We ran AM05 on rhombohedral Sr<sub>2</sub>Pd<sub>3</sub>Pt in #166 (remark: doubtful: it includes the strain energy of another functional's geometry) and found that its mixing enthalpy with respect to Fd-3m SrPt<sub>2</sub> and Fd-3m SrPd<sub>2</sub> is -4.584 meV/atom.

We ran AM05 on orthorhombic SrPdPt in #74 (remark: doubtful: it includes the strain energy of another functional's geometry) and found that its mixing enthalpy with respect to Fd-3m SrPt<sub>2</sub> and Fd-3m SrPd<sub>2</sub> is -5.894 meV/atom.